Antimony on the cadmium site (SbCd) (site 2 of 6) in Cd3ZnS3Te (space group P1) (1 in 12) was studied in r2SCAN meta-GGA, where its net magnetic moment of the simulation cell (spin only) equals 1 μB and its largest on-site spin moment equals 0.315 μB. Within r2SCAN meta-GGA, copper on the lead site (CuPb) in Pb3Ga3Ge2SbO14 (space group P321) (1 in 6) is found to have a net magnetic moment of the simulation cell (spin only) of 1 μB and a largest on-site spin moment of 0.671 μB. Fluorine on the oxygen site (F_{O}) (site 3 of 6) in ZnIn2VO6 (space group P1) (1 in 18) was studied in r2SCAN meta-GGA, where its net magnetic moment of the simulation cell (spin only) equals 4 μB and its largest on-site spin moment equals 1.587 μB. Ti substituting for V (site 2 of 3) in V2Se3 (space group Cm) (1 in 12) was studied in r2SCAN+rVV10, where its net magnetic moment of the simulation cell (spin only) equals 23 μB and its largest on-site spin moment equals 2.323 μB. Within r2SCAN meta-GGA, tin on the indium site (SnIn) (site 1 of 8) in In4P3Sb (space group P1) (1 in 16) (remark: doubtful) is found to have a net magnetic moment of the simulation cell (spin only) of 0.332 μB and a largest on-site spin moment of 0.050 μB. Within DFT (PBEsol), sodium on the lithium site (NaLi) in K2Li2RhO4 (space group C2/m) (12.5% Na) is found to have a net magnetic moment of the simulation cell (spin only) of 4 μB and a largest on-site spin moment of 0.588 μB. Within DFT-LDA, hafnium on the iron site (HfFe) in rhombohedral BFO (1 in 6) (remark: doubtful: the moment doesn't fit the electron count, so bands are partly filled on this k-mesh) is found to have a net magnetic moment of the simulation cell (spin only) of 4.468 μB and a largest on-site spin moment of 3.661 μB. Phosphorus on the oxygen site (P_{O}) (4-fold site) in magnesium pyrovanadate (Mg2V2O7) (space group C2/m) (1 in 21) was studied in DFT (PBEsol), where its net magnetic moment of the simulation cell (spin only) equals 1 μB and its largest on-site spin moment equals 0.365 μB. A neutral O vacancy in RuCoPbO6 (space group P312) (27-atom cell) was studied in HISS, where its net magnetic moment of the simulation cell (spin only) equals 7.002 μB and its largest on-site spin moment equals 1.724 μB. Within r2SCAN meta-GGA, a neutral missing zinc atom (VZn) (site 4 of 4) in Zn7SSe6 (space group Imm2) (28-atom cell) (remark: doubtful) is found to have a net magnetic moment of the simulation cell (spin only) of 0.265 μB and a largest on-site spin moment of 0.086 μB. Antimony on the platinum site (SbPt) in a sheet of MnPt3O8 (1 in 9) was studied in LDA+U, where its net magnetic moment of the simulation cell (spin only) equals 10 μB and its largest on-site spin moment equals 3.542 μB. Tantalum on the tungsten site (TaW) in Sr2CaWN4 (space group Pmn21) (1 in 4) was studied in r2SCAN+D3(BJ), where its net magnetic moment of the simulation cell (spin only) equals 0.992 μB and its largest on-site spin moment equals 0.330 μB.